First-principles data

[HSE06] gold monochloride (AuCl) [P42/ncm]: theoretical band gap = 2.8 eV
[HSE06+D3] CsLuMgS3 [Cmcm]: theoretical band gap = 3.9 eV
[HSE06] KAuTe [Pmma]: theoretical band gap = 2.1 eV
[HSE06] hydrated lime-II: theoretical band gap = 6.4 eV
[HSE06] Au2S [Pn-3m]: theoretical band gap = 3.0 eV
[r2SCAN+D4] LiAu(OH)2 [Pccm]: theoretical band gap = 1.2 eV
[HSE06] AgPb2SbTe4 [Cmmm]: theoretical band gap = 0.0 eV
[r²SCAN] barium aluminosilicate (BaAl2Si2O8) [R-3]: theoretical band gap = 5.9 eV